Crystal  Space group  System  Functional  Remark  DOS within ~0.2 eV of E_F [states/eV per atom]
AlAgCo  I4mm, No. 107  +0.8% strain applied along the [001] axis  RPBE  doubtful  0.491
Pt3IrGeSi3  Pm, No. 6  -  revPBE  -  0.258